Computed values

SiCl3OC(CH3)(CHC(CH3)(O)) adsorbed on Ru/Si-terminated CsCl-type RuSi(110); rev-vdW-DF2 (remark: a lower, chelated state may have been missed); closest O(ads)–Si(surf) contact: 1.75 Å; closest C(ads)–Ru(surf) contact: 2.20 Å; longest C–C bond in the adsorbed species: 1.53 Å; length of the longest C-O bond within the adsorbed species: 1.47 Å; internal O-Si bond length of the adsorbate: 1.62 Å; length of the longest Si-Cl bond within the adsorbed species: 2.05 Å
Si(001)-(2×1):H surface, apart from the reacting sites, reaction SiH2Cl* → SiH* + HCl(g) (elimination from an adsorbed fragment; the group's Cl leaves with one of its own H atoms) at the two atoms of one dimer (Si-SiH2Cl and Si-H), lateral cell area of 2.36 nm²; transition-state theory on r2SCAN+rVV10 (remark: not checked against measurements); lg(k/s⁻¹), path start → TS, at 400 °C: -7.3; lg(k/s⁻¹), path start → TS, at 600 °C: -2.5; lg(k/s⁻¹), path start → TS, at 800 °C: 0.6; lg(k/s⁻¹), path start → TS, at 1000 °C: 2.7
sinoite (Si₂N₂O), N-on-O antisite (N(O)), charge 0, spin 1/2, about Cs symmetry, nucleus: Si with 1 O at 1.62 Å and 3 N at 1.72 to 1.73 Å, 3.87 Å from the atom with the most spin, mean of 2 alike; PBEsol on HSE06 geometries; atomic spin population (Voronoi partitioning): 0.001 electrons
adsorbate layer of CHC on Al₃Ta(110) with Al termination, lateral cell area: 1.4 nm²; r2SCAN+rVV10//rev-vdW-DF2 (remark: not checked against measurements; the surface itself rearranges; at best metastable in rev-vdW-DF2); adlayer formation energy per adsorbate at 11.5/nm², with gaseous CH₄ and H₂ as reference states: 4.04 eV
two-atom system of uncharged Ga and I in free space, lowest-energy state found, classical scattering from the repulsive branch, as a function of c.m. collision energy; scalar-relativistic MP2 (remark: not checked against measurements); diffusion cross-section Q⁽¹⁾ at E = 100 eV: 4.65 Å²; diffusion cross-section Q⁽¹⁾ at E = 300 eV: 2.95 Å²
amorphous mixed oxide of indium, gallium and zinc in the atomic proportions 1:3:2, Ga atom (bonded to 5 O; 3.39 Å from the defect) (the higher in shift of 2 such) at interstitial H (charge +1; as a hydroxyl; nearest metals Ga at 2.5 Å, Zn at 2.7 Å, In at 2.8 Å, Ga at 3.4 Å and Ga at 3.4 Å); DFT-r2SCAN (remark: not checked against measurements; a learned potential made the glass; without the cell's charged background, about 0.2 eV higher per unit of positive charge; with the core hole its sign may differ); initial-state Ga 1s core-level binding energy shift relative to the Ga average in the defect-free film: 0.25 eV; initial-state contribution to the Ga 1s binding energy shift, referenced to the same atom with no defect present: 0.07 eV
YAg₂ (I4/mmm), geometry optimized at the r²SCAN level; LAK + Boltzmann transport with a constant mean free path (remark: not checked against measurements); orbital magnetoresistance with the field perpendicular to the current (three-axis average, field × mean free path = 100 T nm): 0.57 %; orbital magnetoresistance with the field perpendicular to the current (three-axis average, field × mean free path = 1000 T nm): 23 %; longitudinal orbital magnetoresistance Δρ/ρ at Bℓ = 100 T nm, averaged over three axes: 0.28 %; longitudinal orbital magnetoresistance Δρ/ρ at Bℓ = 1000 T nm, averaged over three axes: 13 %
(101) face of α-cristobalite (SiO₂) bearing 4.9 single silanols (≡Si–OH) per square nanometre, reaction O-AlEt2* + NH2 → O-AlEt(CH2CH2)* + NH3 (hydrogen abstraction by a radical; following O-H* + AlEt3 → O-AlEt2* + C2H6; the grafted Al is bonded to one O and one OH of the surface), lateral cell size 1.63 nm²; RPBE//r2SCAN+rVV10 (remark: not checked against measurements; depends by tenths of an eV on whether the radical is hydrogen-bonded; depends on whether the radical takes a hydrogen bond); activation energy from the adsorbed state: 0.16 eV; energy of the activated complex with the isolated reactants taken as zero: -0.16 eV; reverse barrier height measured from the adsorbed product state: 0.85 eV; overall barrier for reaction and desorption, taken as the largest uphill energy difference from any earlier to any later state: 0.46 eV
GaAs (F-43m) with Sn replacing 1.56% of the Ga atoms (3.4×10²⁰ cm⁻³), neutral dopants arranged periodically, fixed undoped r2SCAN cell, without spin-orbit interaction; DFT-r2SCAN (remark: the same calculation in HSE06 missed its lab check; the Fermi level is uncertain; the sampled k-points may miss some valleys); E_F − E_V: 1.530 eV; increase in the optical gap ΔE_g,opt: 0.647 eV
solid Si8H8O12 (SMILES O1[SiH]2O[SiH]3O[SiH]4O[SiH]1O[SiH]1O[SiH](O2)O[SiH](O3)O[SiH](O4)O1), molecular crystal, space group R3̄, Z = 1 in the primitive cell; r2SCAN-D4//rev-vdW-DF2 (remark: the same calculation in rev-vdW-DF2 missed its lab check on differences between like compounds; melting and decomposition are ignored); log₁₀[p_vap(25 °C)/Pa]: -5.1; log₁₀[p_vap(125 °C)/Pa]: 0.0; log₁₀[p_vap(175 °C)/Pa]: 1.7; log₁₀[p_vap(225 °C)/Pa]: 3.0; sublimation point at 1 Torr: 463 K
amorphous InGaZnO4 (cooled at 270 K/ps), O atom (bonded to 1 In and 2 Ga; 3.16 Å from the defect) at interstitial H (charge -1; as a hydroxyl; nearest metals Zn at 2.4 Å, Zn at 2.4 Å, In at 2.5 Å, Ga at 2.6 Å and In at 2.6 Å); HSE06 on r2SCAN geometries (remark: such values missed their lab check; a learned potential made the glass; metals trap two of the electrons, and in HSE06 such forms are almost never as stable as charge +1); C_Q(¹⁷O): 3.57 MHz
amorphous In-Ga mixed oxide with a molar In-to-Ga ratio of 1:2, In atom (neighbours O at 2.12, 2.15, 2.16 and 2.26 Å; H at 1.77 Å; nearest metal Ga at 2.99 Å; 1.77 Å from the defect) at interstitial H (charge -1; as H on metal; nearest metals In at 1.8 Å, Ga at 1.9 Å, Ga at 3.2 Å, In at 3.3 Å and Ga at 3.7 Å); DFT-r2SCAN (remark: not checked against measurements; a learned potential made the glass; usually not the lowest form at this charge; without the cell's charged background, about 0.2 eV higher per unit of positive charge; with the core hole its sign may differ); initial-state In 1s core-level binding energy shift relative to the In average in the defect-free film: -0.22 eV; initial-state contribution to the In 1s binding energy shift, referenced to the same atom with no defect present: -0.33 eV